First-principles data

RbIBr6 in R-3m; HLE16 (remark: doubtful); average electronic part of the relative permittivity 12.52; directionally averaged long-wavelength refractive index 3.539
Li₆MoO₆ in R-3, No. 148; LDA; average electronic part of the relative permittivity 3.949; directionally averaged long-wavelength refractive index 1.987; refractive index difference ne − no -0.026
Cs₂AgBiBr₆ in Fm-3m, No. 225, +1.2% biaxial strain in the (001) plane; PBEsol; average electronic part of the relative permittivity 5.387; directionally averaged long-wavelength refractive index 2.321; refractive index difference ne − no 0.040
ordered Sn₁.₅SiGe₀.₅N₄ in Cm, No. 8; PBEsol (remark: doubtful); average electronic part of the relative permittivity 7.040; directionally averaged long-wavelength refractive index 2.653